Computed values

When SnSrTl2Te4 (I-42m) is calculated with MS1, the volume is 35.3 Å³/atom.
When Al2AgTa (P4/mmm) is calculated with rSCAN, the formation energy is -0.16 eV/atom.
When Cu2SrO3 (Cmmm) (5 GPa) is calculated with vdW-DF-C09, the density of states within about 0.4 eV of the Fermi level is 0.309 states/eV per atom.
We ran r²SCAN on Sr3AsClBr2 (P4/mmm) and found that its hole mass (harmonic mean over directions) is 0.422 m_e.
When RhRu2Sc3 (P-3m1) is calculated with WC, the theoretical band gap is 0.00 eV.
When AlB4P4Sb (I-4) is calculated with HISS, the theoretical smallest direct gap is 2.757 eV.
We ran r2SCAN+D3(BJ) on ThMgBr6 (C2/m) and found that its density is 4.676 g/cm³, its mean distance to the nearest neighbour is 2.697 Å, its lattice constant a is 6.831 Å, its lattice constant b is 11.79 Å, its lattice constant c is 6.825 Å and its β of the conventional cell is 108.0 °.
We ran r²SCAN on Sn2CGe (P6_3mc) (-3.6% equibiaxial strain in (10-10)) and found that its volume is 21.0 Å³/atom.
We ran HSE06 on WTa2SiC4 (P3m1) (+0.8% equibiaxial strain in (0001)) and found that its theoretical band gap is 0.00 eV.
When Ga2IrRuLa (I-4m2) is calculated with GGA-PBEsol, the resistivity times mean free path, ρλ (in the basal plane) is 28.21 10⁻¹⁶ Ω m², the resistivity times mean free path, ρλ (along c) is 18.04 10⁻¹⁶ Ω m², the Poisson's ratio (Hill average) is 0.357, the longitudinal speed of sound in a polycrystal is 4.197 km/s, the transverse speed of sound in a polycrystal is 1.979 km/s and the elastic Debye temperature is 251.3 K.
We ran HSE06 on Cd2AsI (I-42d) and found that its theoretical band gap is 1.46 eV.
We ran PET-OMAD-S (machine-learned potential) on Zn3Hg2S3Te2 (R3m) and found that its formation energy is -0.38 eV/atom.
We ran MACE-MPA-0+D3(BJ) (machine-learned potential) on Lu2AlInO6 (P21/c) and found that its volume is 11.2 Å³/atom.
When TiRb2Cl4Br2 (I4/mmm) (+2.4% equibiaxial strain in (001)) is calculated with PET-OMat-S+D3(BJ) (machine-learned potential), the energy relative to the unstrained cell is 1.700 meV/atom and the mean in-plane stress, positive in tension is 0.366 GPa.
We ran rigid-ion Morse (force field) on TiZrGe2O8 (Immm) (5 GPa) (remark: without LO-TO splitting) and found that its highest zone-center phonon frequency is 1036 cm-1.
When Al2Ga2In3As7 (R3m) is calculated with GGA-PBEsol, the elastic constant C44 is 29.35 GPa, the Poisson's ratio (Hill average) is 0.275, the Vickers hardness (empirical estimate) is 5.037 GPa, the longitudinal speed of sound in a polycrystal is 4.615 km/s, the transverse speed of sound in a polycrystal is 2.573 km/s and the elastic Debye temperature is 291.7 K.
When IrZrSb (F-43m) is calculated with AK13, the hole mass (harmonic mean over directions) is 0.351 m_e.
When Pd2AlGa (P4/mmm) is calculated with r2SCAN+rVV10, the volume is 14.2 Å³/atom.
When Al2CaTe4 (Cccm) is calculated with evGW0@PBEsol, the theoretical band gap is 2.41 eV.
We ran GGA-PBEsol on NiPdGe (P4/nmm) (-1% uniaxial deformation along [001]) and found that its resistivity from phonons at 300 K (in the basal plane) is 11.06 μΩ cm, its resistivity from phonons at 300 K (along c) is 12.18 μΩ cm, its electron-phonon coupling constant λ is 0.115 and its electrons' mean free path at 300 K is 25.15 nm.
We ran OFR2 on HfSiC2 (P3m1) (+1% uniaxial deformation along [0001]) and found that its energy relative to the unstrained cell is 0.664 meV/atom and its uniaxial stress, positive in tension is 1.759 GPa.
When YHBr2 (P63/mmc) is calculated with PBEsol+U+SOC, the hole mass (harmonic mean over directions) is 1.059 m_e.
We ran HSEsol on ZnNi2La2 (C2/m) and found that its volume is 19.8 Å³/atom.
When CaSr2Se3 (P-3m1) (same cell size and shape as Sr2CaS3) is calculated with r²SCAN, the mean distance to the nearest neighbour is 2.950 Å and the mean distance from the Se site to its 6 nearest neighbours is 2.968 Å.